Computed values

According to r²SCAN, Y3N2 in R-3m (on the lattice of Sc3N2) has a mean nearest-neighbour (NN) spacing of 2.251 Å and a mean radius of the first coordination shell around the yttrium site of 2.275 Å. At the r²SCAN level, SnZnTeO6 in P312, trigonal (on the lattice of CdSnTeO6) shows a mean nearest-neighbour (NN) spacing of 2.010 Å and a mean distance between the zinc site and the 6 closest atoms of 2.295 Å. According to r²SCAN, Pd2PtCu in P4/mmm (on the lattice of Pd2PtAu) has a mean nearest-neighbour (NN) spacing of 2.748 Å and a mean distance between the copper site and the 12 closest atoms of 2.753 Å. According to r²SCAN, In3Al2As5 in I-4m2 (on the lattice of In3Al2P5) has a mean nearest-neighbour (NN) spacing of 2.464 Å and a mean distance between the arsenic site and the 4 closest atoms of 2.482 Å. At the r²SCAN level, Mo3P in Pm-3n (on the lattice of V3P) shows a mean nearest-neighbour (NN) spacing of 2.368 Å and a mean distance between the molybdenum site and the 14 closest atoms of 2.673 Å. According to r²SCAN, wurtzite CdS in P63mc (+1.5% biaxial strain in the (11-20) plane, other dimensions held) has a mean nearest-neighbour (NN) spacing of 2.571 Å, a shortest Cd–neighbor distance in the first coordination shell of 2.571 Å and a distance from Cd to its farthest first-shell neighbor of 2.580 Å. According to r²SCAN, half-Heusler SnPdHf (+2.4% biaxial strain in the (111) plane, other dimensions held) has a mean nearest-neighbour (NN) spacing of 2.747 Å, a shortest Sn–neighbor distance in the first coordination shell of 2.756 Å and a distance from Sn to its farthest first-shell neighbor of 2.788 Å. At the r²SCAN level, Mn2Fe2HfZrSi4 in C222 (+5.4% shear strain between [010] and [001]) shows a mean nearest-neighbour (NN) spacing of 2.412 Å, a shortest Si–neighbor distance in the first coordination shell of 2.301 Å and a distance from Si to its farthest first-shell neighbor of 2.392 Å. According to r²SCAN, Nb2AgB6 in P6/mmm, hexagonal (on the lattice of MgNb2B6) has a mean nearest-neighbour (NN) spacing of 1.976 Å and a mean distance between the silver site and the 12 closest atoms of 2.456 Å. According to r²SCAN, CuPt2Si in P4/mmm, tetragonal (on the lattice of Rh2CuSi) has a mean nearest-neighbour (NN) spacing of 2.510 Å and a mean distance between the platinum site and the 13 closest atoms of 2.667 Å. According to r²SCAN, GaTi4N2S in P-6m2, hexagonal (on the lattice of Ti4GaC2S) has a mean nearest-neighbour (NN) spacing of 2.255 Å and a mean distance between the nitrogen site and the 6 closest atoms of 2.123 Å. At the HSE06 level, CdAgNaSiTe4 in I-4, tetragonal (on the lattice of NaAgZnSiTe4) shows a mean nearest-neighbour (NN) spacing of 2.629 Å and a mean distance between the cadmium site and the 4 closest atoms of 2.809 Å.